Simulation summary

Calculations on HfNbFe3Cu (R3m, no. 160) with r2SCAN meta-GGA yield a bulk modulus K of 161 GPa.

With r2SCAN+rVV10, we obtain for Ba2Sr4PbSnO2 (Cmmm, no. 65) a volume per atom of 28.9 Å3/atom.

Calculations on Cu3SF (Pbcm, no. 57) with r2SCAN+rVV10 yield a magnetic moment of 0.00 Bohr magnetons per atom.

With r2SCAN+rVV10, we obtain for TiAgAu2P5 (Pmmm, no. 47) a density of 7.04 g/cc, an energy above the lowest-energy combination of other phases of 200 meV/atom, a cohesive energy (E_coh) of 3.90 eV per atom and a total DOS at the Fermi energy of 0.41 per eV per atom.

With r2SCAN meta-GGA, we obtain for Sc2Zr2Ta7C9 (P-1, no. 2) a volume per atom of 12.7 Å3/atom.

Calculations on CrRuO4 (I41md, no. 109) with HSE06 hybrid DFT yield a calculated Eg (direct) of 0.39 eV and a density of 5.99 g/cc.

With r2SCAN meta-GGA, we obtain for Ba4CuInBi4 (Pnma, no. 62) a density of 6.60 g/cc, an energy above the lowest-energy combination of other phases of 36 meV/atom and a cohesive energy (E_coh) of 3.24 eV per atom.

Calculations on titanium(IV) oxide (P42/nnm, no. 134) with r2SCAN meta-GGA yield a modulus of rigidity of 11 GPa and a Young's modulus E of 30 GPa. Experiment gives TiO2 (phase not stated) a Young's modulus of 293 GPa. Experiment gives TiO2 (rutile, P42/mnm) a shear modulus of 113.1 GPa.

With r2SCAN meta-GGA, we obtain for LaCoNi4 (Cmmm) a magnetic moment of 0.54 Bohr magnetons per atom.

With r2SCAN meta-GGA, we obtain for LiCo4Mn5Si10N20 (I-4, no. 82) a bulk modulus K of 197 GPa.

Calculations on the Hf2Mn3Si (10-11) surface (P63/mmc, no. 194) with r2SCAN meta-GGA yield an E_surf of 2.26 J m⁻².

Calculations on SrZr2VN5 (Cmc21, no. 36) with r2SCAN meta-GGA yield a calculated Eg (direct) of 1.39 eV.

Calculations on NbGe (Cmcm, no. 63) with a learned potential, on a structure that the potential relaxed and DFT didn't yield a V_MLIP (MLIP-relaxed geometry, not DFT-relaxed) of 16.48 Å3/atom, a MLIP formation energy (MLIP-relaxed structure, no DFT relaxation) of -0.293 eV per atom and a MLP-predicted formation energy with respect to competing phases for a structure relaxed by the MLP only, without DFT of 198 meV/atom.

Calculations on BaMnSbSe4 (Pnnm) with r2SCAN meta-GGA yield a volume per atom of 32.8 Å3/atom.

Calculations on La4AsO2 (C2/m, no. 12) with r2SCAN+rVV10 (remark: the magnetic order is undecided) yield a maximum local magnetic moment of 0.03 μ_B, a net magnetization of 0.04 T and an absolute DOS spin polarization at EF of 30 %.

Calculations on the Re3Si (11-23) surface (R-3c, no. 167) with DFT (PBEsol) yield an E_surf of 2.64 J m⁻².

With HSE06 hybrid DFT, we obtain for CoIr2Te4 (Fd-3m, no. 227) a calculated energy band gap of 0.84 eV.

Calculations on Hg2Cd3Se5 (Imm2) with r2SCAN+rVV10 yield a calculated energy band gap of 0.31 eV.

With r2SCAN+rVV10, we obtain for Rh2WO7 (P21, no. 4) (remark: the magnetic order is undecided) a magnetic moment of 0.17 Bohr magnetons per atom.

With HSEsol, we obtain for chalcopyrite ZnGeSb2 (I-42d) a volume per atom of 27.7 Å3/atom.

With r2SCAN+U, we obtain for GdTiO3 (Cmcm, no. 63) a volume per atom of 11.6 Å3/atom.

Calculations on ZrMnSi (Pnma, no. 62) with r2SCAN meta-GGA yield a modulus of rigidity of 99 GPa and a Young's modulus E of 237 GPa.

With r2SCAN meta-GGA, we obtain for CeThO4 (R-3m, no. 166) a density of 8.60 g/cc, an energy above the lowest-energy combination of other phases of 9 meV/atom and a cohesive energy (E_coh) of 7.49 eV per atom.

With the RPA on the bulk modulus (on r2SCAN's orbitals), we obtain for LiAg2Cl3 (P-3m1, no. 164) a RPA bulk modulus of 44 GPa.